low quartz (silicon dioxide), S(O), charge +1, spin 1/2, about C1 symmetry, nucleus: O with 2 Si at 1.62 Å, 3.11 Å from the atom with the most spin by r2SCAN on HSE06 geometries (remark: in a test radical the isotropic part was over 25% off the all-electron value) => isotropic hyperfine interaction with the oxygen-17 nucleus -11.3 MHz, electron–nuclear dipolar coupling constant T for ¹⁷O (A∥ = A_iso + 2T) -4.47 MHz